First-principles data

r2SCAN with independent particles and HSE06's gap, where absorption reaches 1 per μm gives Na3MoO3F3 (space group R3) (remark: by direct transitions alone, 0.16 eV above the indirect gap) a photon energy at which the absorption coefficient reaches 1 μm⁻¹ of 5.75 eV.
r2SCAN meta-GGA gives PrLuSe3 (space group Cmcm) (remark: 4f moments left out) a total magnetic moment per atom of 0.00 μB per atom.